First-principles data

Crystal	Symmetry	Case	Theory	Remark	Result
Rb2AuBr7	I4/mmm, #139	-	r2SCAN	-	theoretical smallest direct gap 1.405 eV
MgAg2GeTe4	C2, #5	-	AM05	-	theoretical band gap 0.38 eV
SrZrTeO6	P312	-	r2SCAN	-	formation energy -2.60 eV per atom
Cu2CdSnS2Se2	Amm2, #38	-	r2SCAN	-	formation energy -0.49 eV per atom
HgZn4S2Se3	R3m, #160	-0.8% biaxial strain in the (10-10) plane	SevenNet-l3i5 (machine-learned potential)	-	volume 23.4 Å³ per atom
SnO	-	ultrathin sheet	HSE06	doubtful: this k-mesh is coarse for a metal	ionization potential 6.08 eV
Mg3Y2Lu2Co2	C2/m, #12	C2/m order with 75% unlike pairs	r2SCAN+rVV10	doubtful: it includes the strain energy of another functional's geometry	energy relative to the P2/m order -7.531 meV/atom
Ni5Al	Pmmn, #59	-	HISS	doubtful: it relaxed to a cell whose proportions differ from the given one's by over 8%	net magnetic moment 0.68 μB per atom
Ag3Cu2NiIn2	R3m, #160	at 10 GPa	r2SCAN	-	change in volume -7.019 %
FePtAl2	P4/mmm, #123	-	r2SCAN	-	elastic constant C13 142.2 GPa; elastic constant C33 352.9 GPa; elastic constant C44 124.3 GPa; Poisson's ratio (Hill average) 0.288; longitudinal speed of sound in a polycrystal 5.840 km/s; transverse speed of sound in a polycrystal 3.184 km/s
Sr2Ta2O7	Cmc21	+1.5% uniaxial strain along [010]	TASK	doubtful	hole mass (harmonic mean over directions) 1.903 m_e
NbPt6Sn	P4/mmm	-	HSE06	-	bulk modulus 240 GPa